First-principles data

| Compound | Symmetry | System | Theory | Remark | Result |
|---|---|---|---|---|---|
| dissociation of adsorbed CHCHCHC into adsorbed CHCHC and CH on the Si-terminated Mo3Si(110) surface | - | - | RPBE//rev-vdW-DF2 | - | activation energy from the adsorbed reactant 1.40 eV |
| InGaZnO4 in the amorphous state | - | O atom (bonded to 2 In, 1 Ga and 1 Zn at 1.85 to 2.13 Å), quenched, defect-free, sample ID 6 | LAK on r²SCAN geometries | such values missed their lab check; a learned potential made the glass | ¹⁷O C_Q 1.36 MHz |
| orthorhombic (oIII, Pca2_1) Hf0.75Zr0.25O2 with 3.12% of its oxygen sites left vacant without charge compensation | - | σ = 0, Hf24Zr8O62 SQS (one configuration), homogeneous P reversal through Pbcm, O anions traversing the metal planes | r2SCAN | the same calculation in r2SCAN+rVV10 missed its lab check; real films switch at far lower fields | intrinsic coercive field from the maximum slope of the switching path, forward 16.3 MV/cm; intrinsic coercive field for backward switching, from the steepest slope of the energy path 16.2 MV/cm |
| β-Si3N4 | P63/m | Cr on Si's site, charge -2, spin 2, about Cs symmetry, nucleus: Si with 4 N at 1.64 to 1.76 Å, 3.08 Å from the atom with the most spin, mean of 2 alike | PBEsol on HSE06 geometries | - | net unpaired spin inside the atomic Voronoi polyhedron 0.026 electrons |
| pristine W(100) | - | one impact of a neutral 8 eV He atom, incident along the normal, on a line that passes 0.46 Å from W at the top and 1.80 Å from W 1.5 Å below the top, slab at 0 K, at the moment of the greatest force on the projectile | r²SCAN molecular dynamics | one trajectory, not a mean | force felt by the impacting particle 33.1 eV/Å; projectile–nearest W distance 1.25 Å; height of the topmost host atom minus that of the projectile -1.14 Å; E_kin of the projectile 0.82 eV |
| SiCl4 adsorbed on Mo/Si-terminated tetragonal MoSi2(110) | - | - | RPBE//rev-vdW-DF2 | the same calculation in rev-vdW-DF2 missed its lab check | energy of adsorption (negative = exothermic) -0.37 eV; E_form (ref. HCl(g), SiH4(g), H2(g)) -3.12 eV |
| gas-phase dissociative ionization e⁻ + MeSO3H → CH2SO2OH⁺ (as loosely held pieces) + H + 2 e⁻ | - | parent molecule: methanesulfonic acid | ωB97M-V//ωB97X-D3(BJ) | not checked against measurements; DFT may falsely share the charge between the ion's pieces | 0 K thermochemical limit for the reaction 11.12 eV |
| gas-phase dissociative electron attachment e⁻ + CH2C≡CH → C2H⁻ + CH2 | - | parent molecule: propargyl radical | PBE0-D3(BJ)//ωB97X-D3(BJ) | not checked against measurements | 0 K thermochemical limit for the reaction 3.52 eV |